Simulation summary

* InWO4 (space group P21/c): r2SCAN+U G 92.3 GPa, Young modulus 241 GPa, Poisson's ratio 0.31, density 8.29 g cm⁻³, B 205 GPa, universal anisotropy index A^U 1.4
* Bi2SrLi4 (space group R-3m): r2SCAN + SOC valence-band spin splitting 0.00 meV, α (VB spin splitting) 0.00 eV Å, conduction-band spin splitting 0.00 meV, spin-splitting strength α in the conduction band 0.00 eV Å
* RhAg4F7 (space group F-43m): r2SCAN meta-GGA ΔHf -1.30 eV atom⁻¹
* MgSrH4 (space group Cmc2_1): r2SCAN + SOC valence-band spin splitting 0.00 meV, conduction-band spin splitting 3 meV
* ZrSrO3 (space group Cmcm): HSE06 hybrid DFT theoretical band-gap energy 5.09 eV
* Sc3Se (space group Cmcm): r2SCAN meta-GGA volume scaling exponent of the magnetic moment 0.87, B 72.1 GPa
* BiSr4NTe (space group I4mm): r2SCAN+rVV10 E_hull 31 meV per atom, cohesive energy (E_coh) 3.86 eV atom⁻¹, density 5.30 g cm⁻³, ΔEf with SOC -1.333 eV atom⁻¹
* AlZr3 (space group Pm-3m): r2SCAN meta-GGA g(EF) 0.68 per eV per atom